Fe2Pt2Cu5Ni [Pm] by EAM (force field) -> G_Hill 42.56 GPa, Young's modulus (Voigt–Reuss–Hill average) 116.4 GPa, highest Γ-point phonon frequency of the simulation cell 270.6 cm-1, energy relative to the composition-weighted average of FePtNi3 and FePtCu3 in their R3m forms 5.921 meV atom⁻¹, Hill-averaged Poisson ratio 0.368, longitudinal wave speed cL in a polycrystal 4.115 km/s